We ran r2SCAN-D4/SMD//B3LYP-D4 on the aqueous cleavage of the Si-O bond of Si(OH)3-OB(OH)2 (a cluster model of borosilicate glass) by HF2⁻ (3 further explicit waters, etchant at 1 mol/L, associative path) (remark: this method missed its lab check; the change with temperature is unreliable) and found that its log10 of the Eyring rate per bond in s⁻¹ (80 °C, 1 mol/L of etchant) is 7.2. We ran PBE0-D3(BJ)/SMD//B3LYP-D4 on the aqueous-phase hydrolysis of the Si-C linkage by H3O⁺ in the Si(CH3)3-CH3 cluster representing a low-κ organosilicate dielectric (3 further explicit waters, etchant at 1 mol/L, dissociative path) (remark: this method missed its lab check; the change with temperature is unreliable; probably too high, as the hydronium must stay beside the bond) and found that its log10 of the Eyring rate per bond in s⁻¹ (80 °C, 1 mol/L of etchant) is -10.7 and its log10 of the Eyring rate per bond in s⁻¹ (160 °C, 1 mol/L of etchant) is -7.9. We ran PBE0-D3(BJ)/SMD//B3LYP-D4 on F⁻-induced scission of the Si-Cl bond of the halogen-etched Si model cluster Si(SiH3)3-Cl in water (3 further explicit waters, etchant at 1 mol/L, associative path) (remark: this method missed its lab check; the change with temperature is unreliable; rough, as its top isn't a saddle) and found that its log10 of the Eyring rate per bond in s⁻¹ (80 °C, 1 mol/L of etchant) is 5.7. When H2PO4⁻-mediated Si–O bond scission in aqueous Si(CH3)3-OSi(OH)3 (a molecular model of a silylated oxide or low-dielectric-constant film) (3 further explicit waters, etchant at 1 mol/L, direct path with no adduct) is calculated with LC-ωPBE-D3(BJ)/SMD//B3LYP-D4 (remark: this method missed its lab check; the change with temperature is unreliable), the log10 of the Eyring rate per bond in s⁻¹ (80 °C, 1 mol/L of etchant) is -6.1 and the log10 of the Eyring rate per bond in s⁻¹ (160 °C, 1 mol/L of etchant) is -4.4. We ran r2SCAN-D4/SMD//B3LYP-D4 on In-N bond breaking by HF2⁻(aq) in InN modeled as an In(OH)2(H2O)-NHIn(OH)2(H2O) cluster (3 further explicit waters, etchant at 1 mol/L, a path on which the metal first binds the new group) (remark: this method missed its lab check; the change with temperature is unreliable; the metal has fewer neighbors than in many solids, so may react far more easily than its film; the metal may hold too few waters; ωB97M-V's barriers on metals are below measured ones; forms with a further bridge, which can be much lower, were left out) and found that its log10 of the Eyring rate per bond in s⁻¹ (80 °C, 1 mol/L of etchant) is 2.3. When the In(OH)2(H2O)-OIn(OH)2(H2O) + HF2⁻ + NH4⁺ reaction (aqueous, In-O cleavage, In2O3 cluster model) (3 further explicit waters, etchant at 1 mol/L, its parts already together, a path on which the metal first binds the new group) is calculated with PBE0-D3(BJ)/SMD//B3LYP-D4 (remark: this method missed its lab check; the change with temperature is unreliable; rough, as its top isn't a saddle; the metal has fewer neighbors than in many solids, so may react far more easily than its film; the metal may hold too few waters; ωB97M-V's barriers on metals are below measured ones; forms with a further bridge, which can be much lower, were left out), the log10 of the Eyring rate per bond in s⁻¹ (80 °C, 1 mol/L of preassociated etchant) is 7.9. We ran LC-ωPBE-D3(BJ)/SMD//B3LYP-D4 on the aqueous cleavage of the Hf-O bond of Hf(OH)3-OAl(OH)2(H2O) (a cluster model of doped or mixed HfO2) by acid hydrolysis with H3O⁺ (3 further explicit waters, etchant at 1 mol/L, hydrolysis) (remark: this method missed its lab check; the change with temperature is unreliable; the metal has fewer neighbors than in many solids, so may react far more easily than its film; the metal may hold too few waters; ωB97M-V's barriers on metals are below measured ones; forms with a further bridge, which can be much lower, were left out) and found that its log10 of the Eyring rate per bond in s⁻¹ (80 °C, 1 mol/L of etchant) is 5.5 and its log10 of the Eyring rate per bond in s⁻¹ (160 °C, 1 mol/L of etchant) is 6.7. When cleavage by H3PO4 in water of the Si–N bond of a corner SiH-NH unit in the silicon nitride cage cluster Si4(NH)6 with its remaining corners capped by H (3 further explicit waters, etchant at 1 mol/L, direct path with no adduct) is calculated with PBE0-D3(BJ)/SMD//B3LYP-D4 (remark: this method missed its lab check; the change with temperature is unreliable; ωB97M-V's Si-N barriers are far below those from measured etch rates), the log10 of the Eyring rate per bond in s⁻¹ (80 °C, 1 mol/L of etchant) is 10.5 and the log10 of the Eyring rate per bond in s⁻¹ (160 °C, 1 mol/L of etchant) is 9.7. When the aqueous-phase oxidation of Si(SiH3)2(OH)-SiH3 (a model cluster for silicon) by HO2⁻ at the Si-Si bond (4 further explicit waters, etchant at 1 mol/L, multistep oxidation) is calculated with r2SCAN-D4/SMD//B3LYP-D4 (remark: this method missed its lab check; the change with temperature is unreliable), the log10 of the Eyring rate per bond in s⁻¹ (80 °C, 1 mol/L of etchant) is 6.9. When the aqueous cleavage of the Si-O bond of Si(OPO(OH)2)(OSiH3)2-OSiH3 (a cluster model of SiO2) by OH⁻ (3 further explicit waters, etchant at 1 mol/L, associative path) is calculated with LC-ωPBE-D3(BJ)/SMD//B3LYP-D4 (remark: this method missed its lab check; the change with temperature is unreliable), the log10 of the Eyring rate per bond in s⁻¹ (80 °C, 1 mol/L of etchant) is 6.4. We ran LC-ωPBE-D3(BJ)/SMD//B3LYP-D4 on H2O2-driven Ga–As bond oxidation involving H3O⁺ in aqueous medium for a cluster mimicking GaAs (Ga(OH)2(H2O)-AsH2) (3 further explicit waters, etchant at 1 mol/L, its parts already together, multistep oxidation) (remark: this method missed its lab check; the change with temperature is unreliable; B3LYP-D4 and ωB97M-V disagree, so the saddle may be misplaced; the metal has fewer neighbors than in many solids, so may react far more easily than its film; the metal may hold too few waters; ωB97M-V's barriers on metals are below measured ones) and found that its log10 of the Eyring rate per bond in s⁻¹ (80 °C, 1 mol/L of preassociated etchant) is -7.2. We ran LC-ωPBE-D3(BJ)/SMD//B3LYP-D4 on B–O bond cleavage in B(OH)2-OB(OH)2 (a cluster model of B2O3) by H3PO4 in aqueous solution (3 further explicit waters, etchant at 1 mol/L, associative path) (remark: this method missed its lab check; the change with temperature is unreliable) and found that its log10 of the Eyring rate per bond in s⁻¹ (80 °C, 1 mol/L of etchant) is 3.9 and its log10 of the Eyring rate per bond in s⁻¹ (160 °C, 1 mol/L of etchant) is 3.6. When the aqueous cleavage of the Si-O bond of Si(OH)2(O⁻)-OSiH3 (a cluster model of SiO2 in an alkali) by water (helped by H3PO4) (3 further explicit waters, etchant at 1 mol/L, associative path) is calculated with LC-ωPBE-D3(BJ)/SMD//B3LYP-D4 (remark: this method missed its lab check; the change with temperature is unreliable), the log10 of the Eyring rate per bond in s⁻¹ (80 °C, 1 mol/L of etchant) is 4.2 and the log10 of the Eyring rate per bond in s⁻¹ (160 °C, 1 mol/L of etchant) is 5.8. We ran ωB97M-V/C-PCM//B3LYP-D4 on Ga-P bond oxidation in an aqueous medium with H2O2 as the oxidizing agent (GaP represented by a GaCl2(H2O)-PH2 cluster) (3 further explicit waters, etchant at 1 mol/L, multistep oxidation) (remark: this method missed its lab check; the change with temperature is unreliable; B3LYP-D4 and ωB97M-V disagree, so the saddle may be misplaced; probably too high, as this functional overestimates saddles with a long O-O bond; the metal has fewer neighbors than in many solids, so may react far more easily than its film; the metal may hold too few waters; ωB97M-V's barriers on metals are below measured ones) and found that its log10 of the Eyring rate per bond in s⁻¹ (80 °C, 1 mol/L of etchant) is -3.4. We ran PBE0-D3(BJ)/SMD//B3LYP-D4 on the aqueous cleavage of the Ti-N bond of Ti(NH2)3-NHTi(NH2)3 (a cluster model of a nitrogen-rich nitride of Ti) by F⁻ (3 further explicit waters, etchant at 1 mol/L, a path on which the metal first binds the new group) (remark: this method missed its lab check; the change with temperature is unreliable; rough, as its top isn't a saddle; the metal has fewer neighbors than in many solids, so may react far more easily than its film; the metal may hold too few waters; ωB97M-V's barriers on metals are below measured ones; forms with a further bridge, which can be much lower, were left out) and found that its log10 of the Eyring rate per bond in s⁻¹ (80 °C, 1 mol/L of etchant) is 8.1. When Si-N bond scission by aqueous H3PO4 in Si(NH2)2(OH)-NHSiH3 (a model cluster for Si3N4) (3 further explicit waters, etchant at 1 mol/L, associative path) is calculated with r2SCAN-D4/SMD//B3LYP-D4 (remark: this method missed its lab check; the change with temperature is unreliable; probably overstates the barrier, as another protonated group would leave first; ωB97M-V's Si-N barriers are far below those from measured etch rates), the log10 of the Eyring rate per bond in s⁻¹ (80 °C, 1 mol/L of etchant) is 5.8 and the log10 of the Eyring rate per bond in s⁻¹ (160 °C, 1 mol/L of etchant) is 7.0.